Formula, Space group, Method, Enthalpy of formation [eV atom⁻¹]
WNiIr2, Cmcm, r2SCAN, -0.23